First-principles data

HfTiN2(001) slab [I4_1/amd], 6.5 Å slab
functional: HLE17
remark: doubtful: the run may have ended in a false, metastable or unconverged electronic or spin state
D(E) averaged from about 0.2 eV below to about 0.2 eV above E_F: 0.488 states/eV per atom

IrPtNi3Al5 [P4mm]
functional: DFT (LDA)
D(E) averaged from about 0.2 eV below to about 0.2 eV above E_F: 0.337 states/eV per atom

PtPd8As2(110) slab [C2/m], 11.5 Å slab
functional: MVS
D(E) averaged from about 0.2 eV below to about 0.2 eV above E_F: 0.607 states/eV per atom

In2AuCoSb2 [R-3m]
functional: hybrid DFT (HSE06)
D(E) averaged from about 0.2 eV below to about 0.2 eV above E_F: 0.374 states/eV per atom

BaRhPdSb2(100) slab [P4/nmm], 4.7 Å slab
functional: hybrid DFT (HSE06)
D(E) averaged from about 0.2 eV below to about 0.2 eV above E_F: 0.342 states/eV per atom

Ni3Si4 [C2/m], (010) surface, 3.6 Å film
functional: DFT (LDA)
D(E) averaged from about 0.2 eV below to about 0.2 eV above E_F: 0.423 states/eV per atom

VRh3 [Pm-3m], (311) surface, 5.7 Å film
functional: HSE12s
D(E) averaged from about 0.2 eV below to about 0.2 eV above E_F: 0.734 states/eV per atom

TiAg, (101)-oriented slab, thickness of about 14 Å, with substitution of the outermost Ag by Au
functional: r2SCAN-L
D(E) averaged from about 0.2 eV below to about 0.2 eV above E_F: 0.731 states/eV per atom

SrIrGaO6 [P312], (11-20) surface, 7.7 Å film
functional: DFT (r2SCAN)
D(E) averaged from about 0.2 eV below to about 0.2 eV above E_F: 0.405 states/eV per atom

Sc5In4Ga(110) slab [P4/mmm], 9.0 Å slab
functional: hybrid DFT (HSE06)
D(E) averaged from about 0.2 eV below to about 0.2 eV above E_F: 0.480 states/eV per atom

La3Au2Si4(001) slab [C2/m], 8.3 Å slab
functional: WC
D(E) averaged from about 0.2 eV below to about 0.2 eV above E_F: 0.696 states/eV per atom

TiVSi4(001) slab [C2/m], 7.1 Å slab
functional: r2SCAN+rVV10
D(E) averaged from about 0.2 eV below to about 0.2 eV above E_F: 0.358 states/eV per atom